According to RPBE on rescaled r2SCAN geometries, the bound B–vacancy pair, with the vacancy on the Ru site, in Ru2Al3 (I4/mmm) (remark: not checked against measurements) has a log10 of the vacancy concentration per host atom required to trap 50% of the B at 100 °C of -15.5, a log10 of the vacancy concentration per host atom required to trap 50% of the B at 400 °C of -8.9 and a log10 of the vacancy concentration per host atom required to trap 50% of the B at 800 °C of -5.8.